Calculations on a (11-20)-oriented ordered Cd0.75Zn0.25S0.5Te0.5 surface [P3m1] (4.3 Å thick layer) with N12-SX yield a calculated smallest direct gap of 3.319 eV.

With GGA-PBEsol, we obtain for a (110)-oriented Li8Pb3 surface [C2/m] (8.1 Å thick layer) a surface energy of 0.85 J/m2.

With GGA-PBEsol, we obtain for a P-on-O substitution (P(O)) (site 1 of 3) in triclinic double perovskite strontium magnesium molybdate (site fraction 1/18) a lattice constant a of 5.665 Å, a lattice constant b of 5.676 Å, a lattice constant c of 5.586 Å, a mean distance from the doped site to its 2 nearest neighbours of 2.362 Å and a change in volume per atom of 5.770 %.

With HSE, we obtain for a Ge-on-Sb substitution (Ge(Sb)) in Sb2VO5 [P-1] (site fraction 1/8) (remark: doubtful) a calculated widest gap near the Fermi level of 1.426 eV.

With WC, we obtain for the (101) surface of YCu4Al2 [I4/mmm] (4.0 Å film) a density of states within about 0.2 eV of the Fermi level of 0.598 states/eV per atom.

With r2SCAN+SOC, we obtain for Ba2Sr2Ca3 [P-1] (remark: doubtful: it includes the strain energy of another functional's geometry) an energy of formation of 0.03 eV/atom.

Calculations on Cu substituting for Ti in TiS2 [P-3m1] (1 in 9) with rVV10 yield a substitution energy of 5.11 eV.

With r2SCAN+D3(BJ)-ATM+SOC, we obtain for a neutral vacancy on the Sr sublattice (V(Sr)) (13-fold site) in Sr4ZnIn [P4/mmm] (vs. pure elements, 24 atoms/cell) (remark: doubtful: it includes the strain energy of another functional's geometry) a defect formation energy of 1.66 eV.

Calculations on a (101)-oriented MgTi2Pt2 surface [P4/mbm] (9.6 Å thick layer) with r²SCAN (remark: doubtful: the cells may differ in a second way, such as a distortion that only some of them made, so their differences needn't come from the stated change) yield a surface energy of 1.77 J/m2.

Calculations on the (110) surface of Pb3Sn2SeTe4 [I4/mmm] (12.6 Å film) with r²SCAN yield an electron affinity of 3.56 eV.

With MACE-MPA-0 (machine-learned potential), we obtain for Sc5Bi4Se [I4/mmm] a shear modulus (Hill average) of 35.26 GPa, a Young's modulus (Hill average) of 88.50 GPa, an elastic constant C11 of 101.6 GPa, an elastic constant C12 of 53.07 GPa, an elastic constant C13 of 25.83 GPa and an elastic constant C33 of 129.0 GPa.

Calculations on VGeO4 [I-4] with B1WC yield a calculated widest gap near the Fermi level of 2.229 eV, a calculated gap between filled and empty levels of 2.225 eV and a largest spin moment on one atom of 0.934 μB.

With r²SCAN, we obtain for a Cr-on-Cu substitution (Cr(Cu)) in anti-ReO3 copper nitride (site fraction 1/24) (remark: doubtful: the moment doesn't fit the electron count, so bands are partly filled on this k-mesh) a net spin moment of the cell of 4.762 μB and a largest spin moment on one atom of 3.263 μB.

Calculations on a (100)-oriented film of SrZnAsF (thickness of about 8 Å, with substitution of the outermost As by Sb) with vdW-DF2 yield a calculated band gap of 0.40 eV.

With HSE, we obtain for a (010)-oriented Bi2InS4Cl surface [C2/m] (5.8 Å thick layer) a calculated band gap of 2.17 eV.

Calculations on a neutral Sr vacancy in Sr2AuSb [P4/mmm] (32-atom cell, from the pure elements) with HSE (remark: doubtful: it includes the strain energy of another functional's geometry) yield a defect formation energy of 2.57 eV.